First-principles data

amorphous SiO$_{2}$ with 4.1 OH per 100 Å² of surface, reaction C3H9Si* + NH3 → C3H11NSi + H* at a full inhibitor layer of (dimethylamino)trimethylsilane (bound by SiMe3(NMe2) + H* → SiC3H9* + C2H7N; 2.8 per nm²), 1.45 nm² cell, gas at 10 Pa
functional: transition-state theory on r²SCAN+rVV10
remark: this method missed its lab check on layers' densities and losses; one patch of a glass that a learned potential made; the slab has a lower form
Arrhenius activation energy of the reaction from the adsorbed state (250 °C): 1.25 eV
log10 of the prefactor of the reaction from the adsorbed state in s⁻¹ (250 °C): 10.5
log10 of the rate constant of the reaction from the adsorbed state in s⁻¹ (250 °C): -1.5
log10 of the reverse rate constant in s⁻¹ (250 °C): 4.1
Arrhenius activation energy of desorption of the gaseous product (250 °C): 0.74 eV
log10 of the prefactor of desorption of the gaseous product in s⁻¹ (250 °C): 18.2